Simulation summary

1. Si(100)-(2×1) surface made up of H–Si–Si–OH dimers with all OH groups on one side of the row, band of the antisymmetric Hf-Cl stretch of Cl bonded to Hf (one mode per cell) at the reacting site after the step O-H* + HfCl4 → O-HfCl3* + HCl, A_cell = 1.2 nm²: rev-vdW-DF2 (remark: the product may have lower forms; less sure, as it couples to atoms that were held) harmonic frequency 358 cm⁻¹